Computed values

NaLi$_{5}$TePo$_{2}$ (space group Imm2, no. 44); optB88-vdW (remark: doubtful: the cell isn't fully relaxed); mixing energy relative to Na$_{6}$TePo$_{2}$ and Li$_{6}$TePo$_{2}$ in the Immm structure: 19.93 meV atom⁻¹